First-principles data

HfZrO4 (Pc), Sc_{Hf}–F_{O} pair, an ordered alloy, in its lowest form at each charge by DD-r²SCAN (remark: the supercell may bias an open shell's anisotropy; not checked against measurements) → lowest eigenvalue of the elastic dipole tensor in charge state -1, with the Fermi level at the VBM (positive for lattice expansion) 0.0 eV, elastic dipole tensor, middle principal component, q = -1, E_F at VBM, positive if the defect expands the lattice 7.0 eV, highest elastic dipole principal value for the defect with charge -1, Fermi level at the top of the valence band (expansion positive) 7.6 eV
diamond-cubic Ge (Fd-3m), V_{Ge}–In_{Ge} pair, in its lowest form at each charge by DD-r²SCAN → lowest principal value of the force dipole tensor at defect charge q = 0 (positive when it dilates the crystal) -15.6 eV, P_2 (q = 0), elastic dipole tensor eigenvalue with P_1 ≤ P_2 ≤ P_3 (positive for expansion) -5.9 eV, highest principal component of the elastic dipole tensor, P_max (charge state 0, positive for expansion of the host) -0.5 eV
wurtzite AlN (P63mc), Ga on Al's site next to Si on Al's site, in its lowest form at each charge by hybrid DFT (HSE06) (remark: not checked against measurements) → lowest eigenvalue of the elastic dipole tensor in charge state -1, with the Fermi level at the VBM (positive for lattice expansion) 3.2 eV, elastic dipole tensor, middle principal component, q = -1, E_F at VBM, positive if the defect expands the lattice 8.0 eV, highest elastic dipole principal value for the defect with charge -1, Fermi level at the top of the valence band (expansion positive) 13.3 eV
α-quartz SiO2 (P3221), Ga_{Si}–Ga_{Si} pair, in its lowest form at each charge by DFT (r2SCAN) (remark: the pair may not be bound; not checked against measurements) → lowest eigenvalue of the elastic dipole tensor in charge state -2, with the Fermi level at the VBM (positive for lattice expansion) 1.7 eV, elastic dipole tensor, middle principal component, q = -2, E_F at VBM, positive if the defect expands the lattice 3.5 eV, highest elastic dipole principal value for the defect with charge -2, Fermi level at the top of the valence band (expansion positive) 6.1 eV
ZB GaAs, Be_{Ga}–As_{Ga} pair, in its lowest form at each charge by DFT (r2SCAN) → lowest eigenvalue of the elastic dipole tensor in charge state +1, with the Fermi level at the VBM (positive for lattice expansion) -3.5 eV, elastic dipole tensor, middle principal component, q = +1, E_F at VBM, positive if the defect expands the lattice -3.4 eV, highest elastic dipole principal value for the defect with charge +1, Fermi level at the top of the valence band (expansion positive) -3.0 eV
rhombohedral perovskite LaAlO3, Cr_{i}, in the lowest form on its migration path by DFT-PBEsol (remark: rough, as the host's stress is far from linear; a rival form or path lies close; the supercell may bias an open shell's anisotropy; not checked against measurements) → lowest eigenvalue of the elastic dipole tensor in charge state +2, with the Fermi level at the VBM (positive for lattice expansion) 13.9 eV, elastic dipole tensor, middle principal component, q = +2, E_F at VBM, positive if the defect expands the lattice 18.6 eV, highest elastic dipole principal value for the defect with charge +2, Fermi level at the top of the valence band (expansion positive) 32.1 eV
4H-SiC, S_{C}–N_{C} pair, in its lowest form at each charge by DFT (r2SCAN) (remark: not checked against measurements) → lowest principal value of the force dipole tensor at defect charge q = 0 (positive when it dilates the crystal) 9.1 eV, P_2 (q = 0), elastic dipole tensor eigenvalue with P_1 ≤ P_2 ≤ P_3 (positive for expansion) 12.4 eV, highest principal component of the elastic dipole tensor, P_max (charge state 0, positive for expansion of the host) 20.4 eV
zincblende ZnS (F-43m), Ni_{Zn}, in its lowest form at each charge by DFT (r2SCAN) (remark: not checked against measurements) → lowest eigenvalue of the elastic dipole tensor in charge state -1, with the Fermi level at the VBM (positive for lattice expansion) -4.5 eV, elastic dipole tensor, middle principal component, q = -1, E_F at VBM, positive if the defect expands the lattice -2.1 eV, highest elastic dipole principal value for the defect with charge -1, Fermi level at the top of the valence band (expansion positive) -2.1 eV
cuprite Cu2O, Zn_{Cu}–Zn_{Cu} pair, in its lowest form at each charge by DFT (r2SCAN) (remark: not checked against measurements) → lowest principal value of the force dipole tensor at defect charge q = 0 (positive when it dilates the crystal) 0.9 eV, P_2 (q = 0), elastic dipole tensor eigenvalue with P_1 ≤ P_2 ≤ P_3 (positive for expansion) 1.3 eV, highest principal component of the elastic dipole tensor, P_max (charge state 0, positive for expansion of the host) 4.2 eV
zinc-blende SiGe (F-43m), Re on Si's site, an ordered alloy, in its lowest form at each charge by hybrid DFT (HSE06) (remark: not checked against measurements) → lowest principal value of the force dipole tensor at defect charge q = 0 (positive when it dilates the crystal) 1.4 eV, P_2 (q = 0), elastic dipole tensor eigenvalue with P_1 ≤ P_2 ≤ P_3 (positive for expansion) 1.4 eV, highest principal component of the elastic dipole tensor, P_max (charge state 0, positive for expansion of the host) 2.6 eV
orthorhombic HfO2 (Pca21), Sc_{Hf}–C_{O} pair, in its lowest form at each charge by DFT (r2SCAN) (remark: not checked against measurements) → lowest eigenvalue of the elastic dipole tensor in charge state -1, with the Fermi level at the VBM (positive for lattice expansion) -1.0 eV, elastic dipole tensor, middle principal component, q = -1, E_F at VBM, positive if the defect expands the lattice 14.7 eV, highest elastic dipole principal value for the defect with charge -1, Fermi level at the top of the valence band (expansion positive) 17.0 eV
cubic ZnTe (F-43m), V_{Te}, in its lowest form at each charge by DFT (r2SCAN) (remark: not checked against measurements) → lowest principal value of the force dipole tensor at defect charge q = 0 (positive when it dilates the crystal) -9.1 eV, P_2 (q = 0), elastic dipole tensor eigenvalue with P_1 ≤ P_2 ≤ P_3 (positive for expansion) -2.5 eV, highest principal component of the elastic dipole tensor, P_max (charge state 0, positive for expansion of the host) -1.7 eV
diamond cubic Si (Fd-3m), Pt on Si's site next to interstitial Na, in its lowest form at each charge by DFT (r2SCAN) (remark: the spin is unsure) → lowest eigenvalue of the elastic dipole tensor in charge state -1, with the Fermi level at the VBM (positive for lattice expansion) -1.5 eV, elastic dipole tensor, middle principal component, q = -1, E_F at VBM, positive if the defect expands the lattice 11.6 eV, highest elastic dipole principal value for the defect with charge -1, Fermi level at the top of the valence band (expansion positive) 12.6 eV
CaF2 (Fm-3m), interstitial Pt, in the lowest form on its migration path by DFT-PBEsol (remark: a rival form or path lies close; not checked against measurements) → lowest principal value of the force dipole tensor at defect charge q = 0 (positive when it dilates the crystal) 10.4 eV, P_2 (q = 0), elastic dipole tensor eigenvalue with P_1 ≤ P_2 ≤ P_3 (positive for expansion) 16.2 eV, highest principal component of the elastic dipole tensor, P_max (charge state 0, positive for expansion of the host) 24.2 eV
wurtzite GaN (P63mc), B on Ga's site next to Ca on Ga's site, in its lowest form at each charge by DD-r²SCAN (remark: not checked against measurements) → lowest eigenvalue of the elastic dipole tensor in charge state -1, with the Fermi level at the VBM (positive for lattice expansion) -2.5 eV, elastic dipole tensor, middle principal component, q = -1, E_F at VBM, positive if the defect expands the lattice -1.6 eV, highest elastic dipole principal value for the defect with charge -1, Fermi level at the top of the valence band (expansion positive) 13.7 eV
rutile SnO2, Bi_{Sn}, in its lowest form at each charge by hybrid DFT (HSE06) (remark: not checked against measurements) → lowest eigenvalue of the elastic dipole tensor in charge state +1, with the Fermi level at the VBM (positive for lattice expansion) 1.3 eV, elastic dipole tensor, middle principal component, q = +1, E_F at VBM, positive if the defect expands the lattice 5.1 eV, highest elastic dipole principal value for the defect with charge +1, Fermi level at the top of the valence band (expansion positive) 5.7 eV
zincblende InP (F-43m), Si_{In}–P_{In} pair, in its lowest form at each charge by DD-r²SCAN → lowest eigenvalue of the elastic dipole tensor in charge state +2, with the Fermi level at the VBM (positive for lattice expansion) -14.3 eV, elastic dipole tensor, middle principal component, q = +2, E_F at VBM, positive if the defect expands the lattice -13.6 eV, highest elastic dipole principal value for the defect with charge +2, Fermi level at the top of the valence band (expansion positive) -3.7 eV
monoclinic ZrO2 (P21/c), Ga on Zr's site next to La on Zr's site, in its lowest form at each charge by DFT (r2SCAN) (remark: not checked against measurements) → lowest eigenvalue of the elastic dipole tensor in charge state -2, with the Fermi level at the VBM (positive for lattice expansion) 4.1 eV, elastic dipole tensor, middle principal component, q = -2, E_F at VBM, positive if the defect expands the lattice 11.0 eV, highest elastic dipole principal value for the defect with charge -2, Fermi level at the top of the valence band (expansion positive) 26.3 eV
zircon-type ZrSiO4, V_{O}–F_{O} pair, in the lowest form on its migration path by DD-r²SCAN (remark: a rival form or path lies close; not checked against measurements) → lowest eigenvalue of the elastic dipole tensor in charge state +1, with the Fermi level at the VBM (positive for lattice expansion) -8.6 eV, elastic dipole tensor, middle principal component, q = +1, E_F at VBM, positive if the defect expands the lattice -3.9 eV, highest elastic dipole principal value for the defect with charge +1, Fermi level at the top of the valence band (expansion positive) 0.0 eV
cubic BN (F-43m), S_{N}–C_{N} pair, in its lowest form at each charge by hybrid DFT (HSE06) (remark: not checked against measurements) → lowest principal value of the force dipole tensor at defect charge q = 0 (positive when it dilates the crystal) 26.7 eV, P_2 (q = 0), elastic dipole tensor eigenvalue with P_1 ≤ P_2 ≤ P_3 (positive for expansion) 27.4 eV, highest principal component of the elastic dipole tensor, P_max (charge state 0, positive for expansion of the host) 27.7 eV
rocksalt MgO, Sc_{Mg}–N_{O} pair, in its lowest form at each charge by hybrid DFT (HSE06) (remark: not checked against measurements) → lowest principal value of the force dipole tensor at defect charge q = 0 (positive when it dilates the crystal) 6.9 eV, P_2 (q = 0), elastic dipole tensor eigenvalue with P_1 ≤ P_2 ≤ P_3 (positive for expansion) 6.9 eV, highest principal component of the elastic dipole tensor, P_max (charge state 0, positive for expansion of the host) 7.4 eV
zincblende AlAs, V_{As}–Si_{Al} pair, in its lowest form at each charge by DFT (r2SCAN) (remark: not checked against measurements) → lowest eigenvalue of the elastic dipole tensor in charge state -1, with the Fermi level at the VBM (positive for lattice expansion) -24.3 eV, elastic dipole tensor, middle principal component, q = -1, E_F at VBM, positive if the defect expands the lattice -10.5 eV, highest elastic dipole principal value for the defect with charge -1, Fermi level at the top of the valence band (expansion positive) -3.3 eV